DFT results

| Formula | Symmetry | Theory | Formation energy [eV per atom] |
|---|---|---|---|
| Lu$_{3}$TaO$_{7}$ | P1, No. 1 | DFT (r2SCAN) | -3.7 |